Calculated properties

Ca2Co12As7 (P-6, No. 174) by r²SCAN => unscreened plasma frequency 1.59 eV, rms band velocity at the Fermi level 2.20 ×10⁵ m/s, figure of merit ρ0λ 46.3 ×10⁻¹⁶ Ω m², ωp,min 1.01 eV, largest principal plasma frequency 2.37 eV, electrical resistivity times electron mean free path (ρ·λ) for transport along the best axis 22.8 ×10⁻¹⁶ Ω m²
CuTaNbTe4 (Pm, No. 6) by r²SCAN => unscreened plasma frequency 2.15 eV, rms band velocity at the Fermi level 3.22 ×10⁵ m/s, figure of merit ρ0λ 37.2 ×10⁻¹⁶ Ω m², ωp,min 1.33 eV, largest principal plasma frequency 3.04 eV, electrical resistivity times electron mean free path (ρ·λ) for transport along the best axis 20.2 ×10⁻¹⁶ Ω m²
VPd6Au2 (P-62m) by r²SCAN => unscreened plasma frequency 3.40 eV, rms band velocity at the Fermi level 3.94 ×10⁵ m/s, figure of merit ρ0λ 18.2 ×10⁻¹⁶ Ω m², ωp,min 2.40 eV, largest principal plasma frequency 4.81 eV, electrical resistivity times electron mean free path (ρ·λ) for transport along the best axis 9.70 ×10⁻¹⁶ Ω m²
Sr3ZnGa (Cmcm, No. 63) by r2SCAN+rVV10 => unscreened plasma frequency 2.58 eV, rms band velocity at the Fermi level 3.60 ×10⁵ m/s, figure of merit ρ0λ 31.1 ×10⁻¹⁶ Ω m², ωp,min 2.37 eV, largest principal plasma frequency 2.95 eV, electrical resistivity times electron mean free path (ρ·λ) for transport along the best axis 27.9 ×10⁻¹⁶ Ω m²